Computed values

When a (10-10)-oriented surface of CoFe3Ta2 (space group P63/mmc) (d_slab = 12.2 Å) is calculated with HSE06 hybrid DFT, the net moment is 1.7 μB per atom. We ran rVV10 on an isolated sheet of tungsten dichloride dioxide (WO2Cl2) (space group Cc) (1-layer slab) and found that its energy of formation is -1.8 eV per atom. We ran rVV10 on a (001)-oriented surface of cesium ozonide (CsO3) (space group P21/c) (d_slab = 7.7 Å) (remark: doubtful: it includes the strain energy of another functional's geometry) and found that its surface energy is 0.2 J/m². We ran AM05 on S substituting for N in Ti3TaN (space group Pm-3m) (1 in 8) and found that its density of states within about 0.4 eV of the Fermi level is 0.695 states/eV per atom. When a Ge_In center in CuAu-type copper indium sulfide (1/8 substitution) is calculated with HSE06 hybrid DFT (remark: doubtful: it includes the strain energy of another functional's geometry), the substitution energy is 2.0 eV. We ran r2SCAN meta-GGA on Ni2Cu3Co3 (space group P2/m) (remark: doubtful: it includes the strain energy of another functional's geometry) and found that its energy of mixing from Co3Ni5 and Co3Cu5 in the P2/m structure is 27.66 meV/atom. When Na3GaI4 (space group I4/mmm) is calculated with HSE06 hybrid DFT, the volume is 35 Å³ per atom. When MoNa4N2SO (space group P1) is calculated with DFT (PBEsol), the hole mass (harmonic mean over directions) is 4.331 m_e. We ran HSE06 hybrid DFT on Mg2Ir3Zn6 (space group C2/m) and found that its density of states within about 0.4 eV of the Fermi level is 0.303 states/eV per atom. When a Mg_Na center in HfAg3NaS4 (space group P-43m) (1/4 substitution) is calculated with r2SCAN meta-GGA, the lattice constant a is 6.072 Å, the mean distance from the doped site to its 4 nearest neighbours is 2.588 Å and the change in volume per atom is -1.687 %. When a Si_O center (6-fold site) in Nb2SrBa3O9 (space group P-3m1) (1/18 substitution) is calculated with r2SCAN meta-GGA, the lattice constant c is 7.585 Å, the mean distance from the doped site to its 2 nearest neighbours is 2.636 Å and the change in volume per atom is 3.944 %. We ran PET-OMat-S (machine-learned potential) on In5PAs2Sb2 (space group Imm2) and found that its shear modulus (Hill average) is 22.67 GPa, its Young's modulus (Hill average) is 58.08 GPa, its Poisson's ratio (Hill average) is 0.281, its Vickers hardness (empirical estimate) is 3.423 GPa, its longitudinal speed of sound in a polycrystal is 3.764 km/s and its transverse speed of sound in a polycrystal is 2.077 km/s.